Calculated properties

Formula	Symmetry	Case	Method	Average linear CTE (300–800 K, MD with a universal MLIP) [ppm/K]
Ba2CaH6	P-62m	temperature: 800	PET-MAD	37.7